{"formula": "Ca5In2Sb6", "sg": "Pbam, no. 55", "case": "start: r²SCAN", "xc": "G0W0@r²SCAN", "lowest direct r2SCAN+G0W0 bandgap [eV]": 0.78, "difference between the direct and fundamental band gaps (G0W0 from r2SCAN) [eV]": 0.00, "experiment": "optical gap 0.64 eV (Ca5Ga2As6 type, optical absorption)"}
{"formula": "LiGe10MoTe8Se4", "sg": "P3m1", "xc": "r²SCAN+rVV10", "average volume per atom [Å^3/atom]": 25.0}
{"formula": "MgPt2Al2(01-11) surface", "sg": "P-3m1, no. 164", "xc": "r2SCAN", "remark": "on (01−11), next to Pt", "r2SCAN dissociative adsorption energy of H2 (adjacent fragments) [eV]": -0.40}
{"formula": "Ca2CuAl2Si3", "sg": "P3m1, no. 156", "xc": "PBEsol", "G [GPa]": 32, "Young's modulus of elasticity [GPa]": 83}